{"formula": "silicon carbodiimide nitride", "sg": "Aea2, No. 41", "case": "Zr_C defect", "xc": "r²SCAN", "Bader charge on Zr for defect charge state q = +2 [e]": 2.30, "Bader charge on Zr for defect charge state q = 0 [e]": 2.22}